Q: What does DFT-r2SCAN give for a neutral O interstitial in hexagonal LaBr3 in P63/m (24-atom cell)?
A: The largest atomic shift in the host crystal is 0.804 angstrom.

Q: What does DFT-r2SCAN give for neutral interstitial helium in hexagonal ordered ScTe₀.₅Se₀.₅ in P6̄m2 (simulation box of 36 atoms)?
A: The largest atomic shift in the host crystal is 0.095 angstrom.

Q: What does DFT-HSE06 give for a neutral N vacancy in ZrNbNO3 in P21 (24-atom cell)?
A: The largest atomic shift in the host crystal is 0.104 angstrom.

Q: What does DFT-HSE06 give for a neutral native phosphorus interstitial in tetragonal ordered AlP₀.₈Sb₀.₂ in I4̄ (simulation box of 40 atoms)?
A: The largest atomic shift in the host crystal is 0.739 angstrom.